Simulation summary

Calculations on InAs (F-43m) with Tl on 1.56% of the In sites (2.8×10²⁰ cm⁻³) (periodic array of neutral dopants, at the undoped r2SCAN+rVV10 lattice, no spin-orbit coupling) with r2SCAN meta-GGA (remark: not checked against measurements) yield a calculated band gap E_g of the undoped host of 0.128 eV and a calculated minimum filled-to-empty band gap E_gap of the doped material across the Brillouin-zone sampling points of 0.102 eV.

Calculations on Cl-doped GaN (P63mc, 6.25% of N sites substituted, 2.7×10²¹ cm⁻³) (periodic neutral impurities, r2SCAN lattice of the undoped host, spin-orbit coupling neglected) with LAK on r²SCAN geometries (remark: not checked against measurements) yield a calculated band gap E_g of the undoped host of 2.704 eV.

Calculations on 3C-SiC (F-43m) containing 3.0×10²¹ cm⁻³ of substitutional Zn_Si (6.25% of the Si sublattice) (periodic neutral impurities, r2SCAN lattice of the undoped host, spin-orbit coupling neglected) with HSE06 on r²SCAN geometries (remark: not checked against measurements) yield a calculated band gap E_g of the undoped host of 2.223 eV.

Calculations on α-Ga2O3 (R-3c) with H at 2.08% of the O positions and a dopant density of 1.3 × 10²¹ /cm³ (periodic neutral impurities, r2SCAN lattice of the undoped host, spin-orbit coupling neglected) with TASK on r²SCAN geometries (remark: not checked against measurements) yield a calculated band gap E_g of the undoped host of 4.579 eV.

Calculations on BAs:O (F-43m, [O] = 1.1×10²¹ cm⁻³, 3.12% of the As sublattice) (periodic neutral dopants on C_2v sites, pristine r2SCAN cell, no SOC) with HSE06 on r²SCAN geometries (remark: not checked against measurements) yield a calculated band gap E_g of the undoped host of 1.825 eV.

With HSE06 on r²SCAN geometries, we obtain for Pmc21 MgZnO2 doped with 1.3×10^21 cm^-3 Ge on Zn sites (6.25% substitution) (ordered alloy, periodic neutral dopants, undoped r2SCAN lattice, site symmetry m, no SOC) (remark: not checked against measurements) a calculated band gap E_g of the undoped host of 3.844 eV.

With TASK on r²SCAN geometries, we obtain for diamond (Fd-3m structure) in which tellurium substitutes for 3.12% of the carbon atoms (5.5×10²¹ impurities per cubic centimeter) (neutral impurities periodically arranged on sites of 3m symmetry, undoped crystal's r2SCAN cell dimensions, no spin-orbit interaction) (remark: not checked against measurements) a calculated band gap E_g of the undoped host of 4.302 eV.

With LAK on r²SCAN geometries, we obtain for C-doped AlSb (F-43m, 5.4×10²⁰ cm⁻³, 3.12% of Sb sites substituted) (without spin-orbit coupling, r2SCAN+rVV10 cell size and shape kept as before doping, periodically spaced neutral dopants) (remark: not checked against measurements) a calculated band gap E_g of the undoped host of 1.645 eV.

With r2SCAN meta-GGA, we obtain for rutile GeO2:Sb (P42/mnm) with Sb_Ge on 4.17% of Ge sites, 1.5×10²¹ cm⁻³ (periodic neutral impurities, r2SCAN lattice of the undoped host, spin-orbit coupling neglected) (remark: not checked against measurements) a calculated band gap E_g of the undoped host of 2.453 eV.

Calculations on Pmc21 MgZnO2 doped with 1.3×10^21 cm^-3 Sn on Zn sites (6.25% substitution) (ordered alloy, periodic dopants in charge state q = 0, undoped lattice parameters from r2SCAN, w/o SOC) with r2SCAN meta-GGA (remark: not checked against measurements) yield a calculated band gap E_g of the undoped host of 2.658 eV and a calculated minimum filled-to-empty band gap E_gap of the doped material across the Brillouin-zone sampling points of 1.590 eV.

With HSE06 on r²SCAN geometries, we obtain for Zn2SnO4 (P4122) with Ti on 12.5% of the Zn sites (3.1×10²¹ cm⁻³) (periodic array of neutral dopants, site beside 6 O, at the undoped r2SCAN lattice, no spin-orbit coupling) (remark: not checked against measurements) a calculated band gap E_g of the undoped host of 3.228 eV.

Calculations on Si3Ge (space group P-4m2) in which Ga replaces 0.694% of the Si atoms (2.5×10²⁰ cm⁻³) (chemically ordered alloy, supercell of neutral dopants, mm2 dopant site with 2 Si and 2 Ge nearest neighbors, lattice constants from undoped r2SCAN, SOC not included) with LAK on r²SCAN geometries (remark: not checked against measurements) yield a calculated band gap E_g of the undoped host of 0.929 eV.